[r2SCAN+rVV10] PuSr2RbBr8 (P2/m): electron mass (at 3° from [101]) = 15 m_e